| crystal | symmetry | functional | result |
|---|---|---|---|
| Fe₄Co₅Ni₇ | P2/m | r2SCAN | density of states within about 0.4 eV of the Fermi level 0.640 states/eV per atom; spin polarisation near the Fermi level -59.11 %; largest spin moment on one atom 3.077 μB |
| TaSiTe | P4/nmm | rVV10 | density of states within about 0.4 eV of the Fermi level 0.443 states/eV per atom |